Calculated properties

When the $\mathrm{B_{i}}$ defect in CaNiVO(PO$_{4}$)$_{2}$ (space group Pnma, orthorhombic) is calculated with r2SCAN+U (remark: with the framework broken), the binding energy of a single interstitial B atom is 0.23 eV.
We ran r2SCAN on the (001) surface of WRu3Si2 (space group P4/mmm) and found that its surface energy σ is 2.47 J m⁻².